{"formula": "metathesis reaction WH3(O)F + AlH3 → WH4(O) + AlH2F in the gas phase", "xc": "collision-limit rate theory on PW6B95-D3(BJ)//ωB97X-D3(BJ)", "remark": "not checked against measurements; no saddle was found, and the real rate may be far lower; the pair may be trapped as a complex", "log10 of the upper-bound bimolecular rate constant in cm³/(molecule·s) at 100 °C (high-pressure limit)": -10.0, "log10 of the upper-bound bimolecular rate constant in cm³/(molecule·s) at 200 °C (high-pressure limit)": -9.8, "log10 of the upper-bound bimolecular rate constant in cm³/(molecule·s) at 300 °C (high-pressure limit)": -9.6, "log10 of the upper-bound bimolecular rate constant in cm³/(molecule·s) at 400 °C (high-pressure limit)": -9.5}